formula	system	functional	remark	⁶⁷Zn C_Q [MHz]	asymmetry ηQ of the quadrupole coupling tensor
amorphous Ga-Zn-O with Ga:Zn = 1:5	Zn atom (bonded to 4 O; 3.16 Å from the defect) at an O vacancy (charge 0; the missing O was bonded to 4 Zn; nearest metals Zn at 1.6 Å, Zn at 1.7 Å, Zn at 1.9 Å, Zn at 2.4 Å and Zn at 3.1 Å)	r2SCAN meta-GGA	such values missed their lab check; a learned potential made the glass; the sign means little, as η is near 1	-17.1	0.97